First-principles data

crystal  system  theory  remark  net number of Co atoms deposited per unit area per cycle at 100 °C [atoms/nm²]  net number of Si atoms deposited per unit area per cycle at 100 °C [atoms/nm²]
Co(Me-amd)2/SiH4 thermal ALD process for CoSi on the Co/Si-terminated CoSi(100) surface  doses: 10 Pa for 2 s then 100 Pa for 10 s, with 5 s purges, Me-amd: N,N'-dimethylacetamidinate  a mean-field microkinetic model on r²SCAN+rVV10//rev-vdW-DF2 (worse than guessing on published processes)  this model missed its lab check; growth from the precursor alone may be false; the precursor already loosens a ligand as it lands; the model has no sink for the precursor's carbon, so any that stays limits growth; the precursor may be bound too weakly, as this method favours another spin; the slab's lower magnetic state isn't used; no growth of CoSi, with solid Si3N4 favoured; that may be false, as this functional puts deposition too far uphill; not yet steady  0.00  0.0069
thermal ALD recipe for CoSi2 on silicon-terminated CoSi2(111) with Co(iPr-amd)2 dosed before SiH3N(CH3)2  doses: 10 Pa for 2 s then 100 Pa for 10 s, with 5 s purges, iPr-amd: N,N'-diisopropylacetamidinate  a mean-field microkinetic model on rev-vdW-DF2 (worse than guessing on published processes)  this model missed its lab check; growth from the precursor alone may be false; the precursor already loosens a ligand as it lands; the model has no sink for the precursor's carbon, so any that stays limits growth; saturation is unsure, as dense layers rebuild the surface; no growth of CoSi2, with solid C favoured; that may be false, as this functional puts deposition too far uphill  0.00  0.00